Simulation summary

(101) surface of α-cristobalite SiO2 with 4.9 Q³ silanols per nm², reaction O-AlMeCl* + H2O2 → O-AlCl(OOH)* + CH4 (co-reactant's ligand exchange; following O-H* + AlMe2Cl → O-AlMeCl* + CH4; the grafted Al is bonded to one O and one OH of the surface), 1.63 nm² cell by RPBE//r2SCAN+rVV10 (remark: not checked against measurements) => E_ads before reaction (negative = bound) -0.37 eV, overall reaction energy ΔE (isolated reactants → isolated products) -1.34 eV, reaction energy at the best site found, after byproduct desorption and relative to the separated reactants -1.43 eV, pre-desorption reaction energy E_rxn (vs. separated reactants) -1.20 eV, E_des of the gas-phase product -0.14 eV
amorphous In-Ga-Zn-O (In:Ga:Zn = 2:3:1), O atom (bonded to 1 In and 2 Ga at 1.82 to 2.14 Å), defect-free, quenched sample 7 by HSE06 on r2SCAN geometries (remark: such values missed their lab check; a learned potential made the glass) => ¹⁷O quadrupole coupling constant (C_Q) 4.35 MHz
Al(CH3)2Cl* → Al(CH3)2* + Cl* on Br-precovered, Al-terminated Al3Ti(110) (8.6 Br/nm²), 1.4 nm² cell by harmonic transition-state theory on optB88-vdW//rev-vdW-DF2 (remark: the same calculation in rev-vdW-DF2 missed its lab check on clean surfaces' barriers; the layer has a lower arrangement that the search missed; the surface itself rearranges; counts from the reactant's rearranged layer; the top may be too high, as its layer is in a higher form than the reactant's; may include a further rebuilding of the surface; may be too fast, as any rise to the separated fragments isn't counted) => log10 of the reactive sticking coefficient at 300 °C, neglecting site blocking by the layer -15.2
monoclinic ZrO2, Ir_Zr, net spin 0 μB at charge -1 and 1 μB at charge -2 by DD-r2SCAN (remark: a lower electronic state was found; one charge is never the lowest (negative U); one vibration describes it poorly; the carrier changes its orbital on the way; the host also self-traps holes; from an extrapolated curve; such barriers missed their lab check, and real ones can be far lower) => height of the crossing point above the initial-state minimum in the configuration coordinate diagram, hole capture at q = -2 0.77 eV, Marcus barrier for valence-band hole capture by the -2 charge state 0.51 eV
monoclinic HfO2 (P21/c), Ta on Hf's site next to interstitial N, charge +1, spin 1/2, about C1 symmetry, nucleus: O with 4 Hf at 2.13 to 2.29 Å, 2.79 Å from the atom with the most spin by DD-PBE0 on HSE06 geometries (remark: this charge is never the stable one) => a_iso(¹⁷O) -5.25 MHz, uniaxial hyperfine constant b of the oxygen-17 nucleus (A∥ = a + 2b) -2.12 MHz, quadrupolar coupling constant χ of oxygen-17 -0.81 MHz, atomic spin population (Voronoi partitioning) 0.012 electrons
O2-based thermal ALD of rhodium on Rh(100) from the acetylacetonate precursor Rh(C2H4)2(acac), doses: 10 Pa for 2 s then 100 Pa for 10 s, with 5 s purges, acac: acetylacetonate by a mean-field microkinetic model on rev-vdW-DF2 (worse than guessing on published processes) (remark: this model missed its lab check; the model has no sink for the precursor's carbon, so any that stays limits growth; saturation is unsure, as dense layers rebuild the surface; rests on which adsorbates are assumed to crowd each other; the precursor may go on decomposing, so the real window may end far lower; the film may be impure) => lower bound of the atomic layer deposition temperature window, scanned over 50–400 °C 75 °C
clean Mo(110), band of the B-F stretch of F bonded to B (one mode per cell) at the reacting site before the step F* + BF2* → BF3 (earlier: BF3 dissociates at its bond to F), 1.1 nm² cell by rev-vdW-DF2 (remark: such values missed their lab check in r2SCAN+rVV10) => harmonic frequency 1174 cm⁻¹
alpha-Al2O3 (R-3c), La on Al's site next to Si on Al's site, charge 0, spin 1/2, about C1 symmetry, nucleus: La with 9 O at 2.09 to 2.97 Å, part of the defect, 2.94 Å from the atom with the most spin by DD-PBE0 on HSE06 geometries (remark: this charge is never the stable one) => atomic spin population (Voronoi partitioning) 0.026 electrons
wurtzite-type Zn0.67Mg0.33O containing Sc at 8.33% of cation sites and charge-balancing cation vacancies at 4.17% of cation sites, stress-free, one quasi-random Zn26Mg16Sc4O48 cell by r2SCAN+rVV10 (remark: not checked against measurements) => ε_⊥^S (static, E ⊥ c) 7.36, ε_∥(0) for E ∥ c at fixed strain 13.09
wurtzite BeO (P63mc), B on Be's site, net spin 0 μB at charge -3 and 1 μB at charge -4, in a metastable form at charge -3 by HISS (remark: the same atoms are lower as another defect; an unsure charge correction; such values missed their lab check) => spectral width of the emission at T = 0 K (h⁺ capture, initial q = -4) 0.74 eV
W(001)/orthorhombic Hf0.5Zr0.5O2/W(001) stack with 6.0 extra O atoms per nm², O atom (bonded to 2 Zr at 2.13 to 2.23 Å and 2 Hf at 2.16 to 2.23 Å; 2.8 Å from the defect's centre; 4.1 Å into the orthorhombic Hf0.5Zr0.5O2 from the electrode's outer plane that the polarization points towards) at interstitial F (2.5 Å into the orthorhombic Hf0.5Zr0.5O2 from the electrode's outer plane that the polarization points towards) in a stack by r2SCAN meta-GGA (remark: one small model of the interface; the stack has a lower, rebuilt form; includes a wider rearrangement of the stack) => ground-state Bader charge of O -1.37 e, change in the atom's electron count on creating its core hole, for bands within about 1 eV of the Fermi level 0.00
gaseous SnMe3(acac), name: (acetylacetonato)trimethyltin by binary-encounter-Bethe (BEB) theory on G0W0 levels//ωB97X-D3(BJ) (remark: not checked against measurements) => energy of the electron-impact ionisation cross-section maximum 74 eV
ZnF2 (110), reaction Zn* + 2 F* + CF3COOH(g) → Zn vacancy + ZnF(CF3COO)(g) + HF(g) at a top Zn atom (originally bonded to 5 F), 1.65 nm² cell by r2SCAN+rVV10 (remark: this method missed its lab check on which materials etch) => overall reaction energy, normalised to the number of atoms removed 3.90 eV
atomic hydrogen adsorbed on the Al-terminated (100) surface of RuAl with 6.5 preadsorbed CH3 per nm², 1.07 nm² cell by rev-vdW-DF2 => net Bader charge of the adsorbate -0.38 e, ΔWF on adsorption -0.03 eV, upper end of the adsorbate's harmonic vibrational spectrum 1829 cm⁻¹
m-WO3(001) (clean), reaction H2O → OH* + H* (dissociative adsorption), 1.08 nm² cell by transition-state theory on HSE06-D3(BJ)//r2SCAN+rVV10 (remark: r2SCAN+rVV10 missed its lab check on barriers) => log10 of the rate coefficient in s⁻¹ for crossing the barrier out of the adsorbed state at 400 °C 3.9
orthorhombic ZrSi2 (No. 63), Ga_Si, the lowest of the inequivalent sites, rich limits set by the pure elements or spontaneous vacancies, ignoring other compounds by RPBE on r2SCAN geometries (remark: not checked against measurements) => Ga impurity formation energy in the Zr-rich limit, referenced to bulk Ga -0.89 eV, Ga impurity formation energy in the Si-rich limit, referenced to bulk Ga -0.06 eV
amorphous In-Ga-O with In:Ga = 3:1, O atom (bonded to 4 In at 2.15 to 2.29 Å), defect-free, quenched sample 6 by r2SCAN meta-GGA (remark: such values missed their lab check; a learned potential made the glass) => ¹⁷O quadrupole coupling constant (C_Q) 2.41 MHz, η (EFG) 0.17
second intermediate formed during Si–N scission of Si(NHSiH3)3-NH2 (Si3N4 cluster model) by aqueous NH3, 3 further explicit waters, etchant at 1 mol/L, associative path; at this point: adduct by ωB97M-V/SMD//B3LYP-D4 => Wiberg bond index of the Si–N bond to the leaving group 0.35, intrinsic atomic orbital (IAO) charge on the Si center 1.71 e, IAO-derived partial atomic charge on the N being displaced -0.77 e, WBI of the newly formed Si–O bond 0.67
amorphous In-Ga-Zn-O (In:Ga:Zn = 1:1:2), O atom (bonded to 1 Ga and 3 Zn; 3.73 Å from the defect) at an O vacancy with one H 4.8 Å away (charge -1; as H on metal; the missing O was bonded to 1 In and 2 Zn; the metals nearest to the vacant site are In at 1.4 Å, Zn at 2.0 Å, Zn at 2.5 Å, Zn at 3.1 Å and Zn at 3.3 Å) by LAK on r2SCAN geometries (remark: such values missed their lab check; a learned potential made the glass; metals trap two of the electrons, and in HSE06 such forms are almost never as stable as charge +1) => ¹⁷O quadrupole coupling constant (C_Q) -2.12 MHz
Cr at the coincidence interface of Cu(111) with N-terminated TiN(111), one solute atom per 0.66 nm², matched at 4:3 surface cells, rotated by 30°, TiN strained by -2.4% and -2.4% by RPBE (remark: not checked against measurements; an idealized interface, with no sites tried inside the TiN; the two sides sheared, so it depends on the coverage) => E_seg at the most favorable segregation site, relative to a substitutional site in bulk Cu (negative if bound) -1.30 eV
CoH(PF3)4 on Co/Si-terminated CoSi(100) with 6.4 preadsorbed Cl atoms/nm², 1.56 nm² cell by optB88-vdW//rev-vdW-DF2 (remark: the same calculation in rev-vdW-DF2 missed its lab check on clean surfaces) => adsorption energy ΔE_ads (exothermic negative) -0.74 eV, E_ads − E_ads(clean surface), positive if weaker 0.21 eV
clean Cu2O(111), C atom (in C11H19O2; bonded to 4 C; one of 2 alike) of reacted 2,2,6,6-tetramethyl-3,5-heptanedione (enol) (split into C11H19O2 (on Cu) and H (on O)), coverage 0.81 per nm² by r2SCAN+rVV10 (remark: another termination may be more stable; the surface is metastable, as it has a lower form; includes a rearrangement of the slab; other products may be lower) => d_min(C–C) 1.53 Å, C-C bond length (max) 1.54 Å, z coordinate relative to the highest non-hydrogen atom of the slab without adsorbate 3.1 Å
BAs (F-43m) with Sn on 1.56% of the B sites (5.7×10²⁰ cm⁻³), periodic array of neutral dopants, at the undoped r2SCAN lattice, no spin-orbit coupling by TASK on r2SCAN geometries (remark: not checked against measurements) => number of conduction-band electrons per donor 1
clean Re(0001), reaction SiH2Cl2 → SiH2Cl* + Cl* (dissociative adsorption), 1.05 nm² cell by r2SCAN+rVV10 => q_Bader of the reacting Re atom at the TS 0.21 e, q_Bader of the reacting Si atom at the TS 1.70 e, q_Bader of the reacting Cl atom at the TS -0.59 e
clean Au(111), band of the rock of CH3 bonded to N (the 3rd highest in wavenumber of 4 such; one mode per cell) at the reacting site after the step SiMe3(NMe2) → SiMe3* + NMe2*, 1.2 nm² cell by r2SCAN+rVV10 (remark: such values missed their lab check in r2SCAN+rVV10; the real surface's full reconstruction is left out; the product may have lower forms) => harmonic frequency 1084 cm⁻¹, vibrational wavenumber in the harmonic approximation with hydrogen exchanged for deuterium 830 cm⁻¹
Si on Hf's site near the interface of Hf0.5Zr0.5O2/SiO2 on Si(001), 0.9 Å into the amorphous Hf0.5Zr0.5O2 from interface 2, the first interface of SiO2 with Hf0.5Zr0.5O2, at a site bonded to 6 O, Fermi level at the VBM of Si, against Si and hcp Hf by HSE06 hybrid DFT (remark: one site in one model; not converged with the cell's size; a hybrid's energy for a metal is a doubtful reference; not checked against measurements) => formation energy of the 0 charge state 2.16 eV
out-diffusion of O at the C54-TiSi2(131) surface terminated by both Si and Ti, axes a < b < c, 1.4 O atoms/nm², from its most stable site 2.15 to 4.3 Å deep to that up to 2.15 Å deep by r2SCAN+rVV10 on rescaled rev-vdW-DF2 geometries (remark: not checked against measurements; a lower route may have been missed; not the effective barrier, as the route passes a lower minimum that would trap the atom) => transition-state energy relative to the initial state, excluding zero-point energy 0.46 eV
otherwise uncovered AlN(11-20), reaction N2H4(g) + H* → N2H3* + H2(g) (exchange with a surface group; the molecule's H atom bonds to the surface group's H atom, and the rest of the molecule stays on the surface) at a surface Al atom, 1.07 nm² cell by r2SCAN+rVV10 (remark: its k-points omit Γ, so the gap may be too wide) => computed energy gap of the unreacted thin slab including surface states 3.43 eV, computed energy gap of the reacted thin slab including surface states once any gaseous product has left 3.61 eV
the aqueous conversion of [Pb(HSO4)(H2O)5]⁺ (roughly octahedral, singlet, ligand bound by 1 sulfuryl O, protonated at sulfuryl O) to [Pb(HSO4)(H2O)4]⁺ (square pyramidal, singlet, ligand bound by 1 sulfuryl O, protonated at sulfuryl O), balanced by liquid water; ligand, in any protonation state: sulfate by PBE0-D3(BJ)/SMD//B3LYP-D4 with no outer waters (remark: not checked against measurements) => standard ΔG at 25 °C -12.9 kJ/mol
amorphous Ga-Zn-O with Ga:Zn = 1:2, Zn atom (neighbours O at 1.97, 2.02, 2.13 and 2.24 Å; H at 1.64 Å; nearest metal Zn at 2.57 Å; 1.64 Å from the defect) at interstitial H (charge -1; as H on metal; nearest metals Zn at 1.6 Å, Zn at 1.7 Å, Zn at 2.3 Å, Zn at 2.5 Å and Ga at 2.9 Å) by LAK ΔSCF on r2SCAN geometries (remark: not checked against measurements; a learned potential made the glass; usually not the lowest form at this charge; without the cell's charged background, about 0.2 eV higher per unit of positive charge) => Zn 2p core-level shift (CLS) from the mean Zn binding energy in the pristine film -0.14 eV
extra Au atom in organosilicate glass (SiCOH) with one methyl group to each Si, charge 0, mean over cells by r2SCAN+rVV10 on r2SCAN geometries (remark: not checked against measurements; the glass is a bond-switching model; a saddle is unconfirmed; a lower path may be missing) => barrier to diffuse 10 Å from its lowest-energy site 1.19 eV
amorphous In-Ga-Zn oxide (In:Ga:Zn = 2:1:2), O atom (bonded to 2 In and 2 Zn; 3.89 Å from the defect) at an O vacancy (charge 0; the missing O was bonded to 2 Ga and 1 Zn; nearest metals Ga at 1.3 Å, Zn at 1.9 Å, Ga at 2.7 Å, Zn at 2.8 Å and In at 3.4 Å) by HSE06 on r2SCAN geometries (remark: such values missed their lab check; a learned potential made the glass; includes a lasting rearrangement of the glass) => ¹⁷O quadrupole coupling constant (C_Q) 4.22 MHz